compound; symmetry; method; remark; ΔEf [eV/atom]
Mn2CoIn; P4mm; LDA; doubtful: it includes the strain energy of another functional's geometry; 0.44